DFT results

| Compound | Space group | System | Theory | Mean distance to the nearest neighbour [Å] | Mean distance from the Cd site to its 4 nearest neighbours [Å] |
|---|---|---|---|---|---|
| ordered CdSe0.125Te0.875 | Pmm2, no. 25 | at the lattice parameters of Hg8SeTe7 | r²SCAN | 2.805 | 2.829 |